| Crystal | Symmetry | Method | Formation energy [eV per atom] |
|---|---|---|---|
| tetragonal La₂Ni₃IrGe₄ | P4mm | r2SCAN meta-GGA | -0.72 |
| orthorhombic Co₃Pt₅ | Cmmm | r2SCAN meta-GGA | -0.13 |
| monoclinic Sr₈Ca₁₅YSb₁₆ | Cm | HSEsol | -1.16 |
| Sc2AlB6 | P6/mmm | r2SCAN meta-GGA | -0.62 |